Computed values

Calculations on Ba2TiMnO6 (space group Fm-3m) (on the lattice of Ba2ZrMnO6) with PET-OMat-S (machine-learned potential) (remark: without LO-TO splitting) yield a top optical phonon of 515 cm⁻¹. With SevenNet-l3i5 (machine-learned potential), we obtain for In2 Rh2 Sn1 (space group P-3m1) ((0001) biaxial strain, ε = -3%) a volume of 19.6 Å³ per atom. With GGA-PBEsol, we obtain for Lu1 Mo1 N3 (space group Cmcm) a mean electron mass of 0.71 electron masses. With PET-MAD-S 1.6 (machine-learned potential), we obtain for Ge4 S1 Se1 Te2 (space group R-3m) (at 1.5 gigapascals) a lowest optical phonon at the zone centre (negative if imaginary) of -118.5 cm⁻¹.